First-principles data

Compound; Symmetry; System; Functional; Computed E_gap [eV]
calcium aluminum niobium oxide (Ca₂AlNbO₆); P2₁/c, No. 14; (010) surface, 5.4 Å thick; r2SCAN+D3(BJ); 3.65
CoC; Fm-3m; -; r2SCAN+rVV10; 0.00